Computed values

Within PBEsol, a (110) slab of trinickel boride (#62) (NSP calculation) is found to have a surface energy of 2.7 J/m².
A (100) slab of Bi3Al5O12 (#230) was studied in r2SCAN (remark: may be polar), where its surface energy equals 1.8 J/m².
A (11-26) slab of HfNi6Si4 (#166) was studied in r2SCAN, where its surface energy equals 1.9 J/m².
A (001) slab of YCuOSe (#129) was studied in r2SCAN, where its surface energy equals 0.7 J/m².